First-principles data

Formula & Method & Remark & Result \\
\hline
TaSi$_{2}$/AlGaSb$_{2}$(001) & r2SCAN with HSE06 band edges & this method failed a lab check: a barrier's change between two contacts on one III–V crystal; this method failed a lab check: a barrier's change between two nitrides or other such compounds on Si or Ge & n-type SBH 0.51 eV; p-type SBH 0.34 eV \\
cubic Ge(100) covered by cubic TiW(100) [bcc (100)] & r2SCAN+rVV10 & this method failed a lab check: work of separation & ideal work of separation (W$_{sep}$) 3.40 J/m² \\
orthorhombic LaYO$_{3}$(110) covered by 6H SiC(0001)B & r2SCAN+rVV10 & - & ideal work of separation (W$_{sep}$) 2.54 J/m²; shortest film–substrate distance 1.61 Å; interface dipole potential step ΔV 3.11 eV \\
Pd(111) on YF3(001) (β-YF3 structure) & r2SCAN+rVV10 & this method failed a lab check: a work of adhesion's change between two substrates & separation work 0.72 J/m²; work of adhesion W$_{ad}$ (at most 2γ_metal) 0.72 J/m²; wetting angle 128 ° \\
monoclinic La$_{2}$Si$_{2}$O$_{7}$(001) covered by trigonal Ta$_{2}$N(0001) & r2SCAN+rVV10 & - & shortest film–substrate distance 2.05 Å; interface dipole potential step ΔV 1.97 eV \\
tetragonal CdZnTe$_{2}$(100) [zincblende (110)] deposited on cubic Si(110) & r2SCAN+rVV10 with HSE06 band edges & - & VBO (CdZnTe$_{2}$ − Si) -0.51 eV; CBO (CdZnTe$_{2}$ − Si) -0.10 eV \\
crystalline ScZr on amorphous HfO2 & r2SCAN with HSE06 band edges & a learned potential made the glass; doubtful & p-type SBH 4.499 eV \\
cubic Li$_{3}$Sb(111) covered by monoclinic Ni$_{3}$Sn$_{4}$(20$\bar{1}$) & r2SCAN+rVV10 & - & shortest film–substrate distance 2.47 Å; interface dipole potential step ΔV 1.86 eV \\
cubic VTc(100) covered by cubic Mo$_{3}$Si(100) & r2SCAN+rVV10 & - & ideal work of separation (W$_{sep}$) 4.82 J/m²; shortest film–substrate distance 2.36 Å; CPD 0.04 eV \\
Al$_{0.4375}$Ga$_{0.5625}$P$_{0.6875}$Sb$_{0.3125}$/In$_{x}$Ga$_{1-x}$As (x = 0.1875) heterostructure on GaAs(001) & HSE06+SOC & - & CBO (In$_{0.1875}$Ga$_{0.8125}$As − Al$_{0.4375}$Ga$_{0.5625}$P$_{0.6875}$Sb$_{0.3125}$) -0.403 eV; VBO (Al$_{0.4375}$Ga$_{0.5625}$P$_{0.6875}$Sb$_{0.3125}$ − In$_{0.1875}$Ga$_{0.8125}$As) -0.071 eV; calculated bandgap of Al$_{0.4375}$Ga$_{0.5625}$P$_{0.6875}$Sb$_{0.3125}$ 1.509 eV; calculated bandgap of In$_{0.1875}$Ga$_{0.8125}$As 1.035 eV \\
hexagonal TaSi$_{2}$(0001) covered by cubic ScPt$_{3}$(111) & r2SCAN+rVV10 & - & ideal work of separation (W$_{sep}$) 4.45 J/m²; shortest film–substrate distance 2.37 Å; CPD 0.73 eV \\
cubic GeTe(100) deposited on tetragonal CaHCl(001) & r2SCAN+rVV10 with HSE06 band edges & - & VBO (GeTe − CaHCl) 2.89 eV; CBO (GeTe − CaHCl) -1.75 eV \\